Calculations on the point defect Si_As (site 2 of 3) in orthorhombic Ga₆As₅Sb (Pmm2) (1-in-20 replacement) with DFT-r2SCAN (remark: doubtful) yield a substitution energy of 1.30 eV.
With r2SCAN+rVV10, we obtain for Ge substituting for Si (3-fold site) in Hf3Ni2Si4 (C2/m) (1 in 12) a substitution energy of 0.60 eV.
With PET-MAD-S 1.6 (machine-learned potential), we obtain for the point defect Al_Ga in trigonal LaY₂Ga₆ (P3̄1m) (1-in-18 replacement) a substitution energy of 0.38 eV.
With DFT-r2SCAN, we obtain for Fe substituting for Mn in Ti2MnIr2CoAl2 (P-4m2) (1 in 4) (remark: doubtful) a substitution energy of -0.19 eV.
Calculations on Se substituting for S in 2H-NbS2 (P63/mmc) (1 in 16) with rVV10 yield a substitution energy of 0.49 eV.
With r2SCAN+D3(BJ)-ATM+SOC, we obtain for the point defect Sc_Zr (site 1 of 2) in trigonal HfZrSe₂Te₂ (P3m1) (1-in-6 replacement) (remark: doubtful: it includes the strain energy of another functional's geometry) a substitution energy of -0.30 eV.
Calculations on the point defect Mo_Mn in tetragonal MnAg₃Se₄ (I4̄2m) (1-in-4 replacement) with MACE-MPA-0 (machine-learned potential) yield a substitution energy of -0.02 eV.
With r2SCAN+SOC, we obtain for the point defect Pd_Au (7-fold site) in monoclinic Au₃Sn₂Sb₂ (C2/m) (1-in-12 replacement) (remark: doubtful: it includes the strain energy of another functional's geometry) a substitution energy of -0.65 eV.
Calculations on the point defect Hf_Y (next to 6 S) in trigonal Y₃SeS₂ (P3̄m1) (1-in-12 replacement) with PET-OMat-S (machine-learned potential) yield a substitution energy of 1.95 eV.
With DFT-PBEsol, we obtain for the point defect Pt_Ni (site 2 of 4) in monoclinic Sc₃Ni₇P₄ (C2/m) (1-in-14 replacement) a substitution energy of 0.20 eV.
With r2SCAN-L, we obtain for the point defect Y_Sr in trigonal Na₂SrO₂ (P3̄m1) (1-in-6 replacement) (remark: doubtful: it includes the strain energy of another functional's geometry) a substitution energy of 0.03 eV.
Calculations on the point defect Hg_Al in tetragonal Pt₂PdAl (P4/mbm) (1-in-8 replacement) with DFT-r2SCAN (remark: doubtful) yield a substitution energy of 2.86 eV.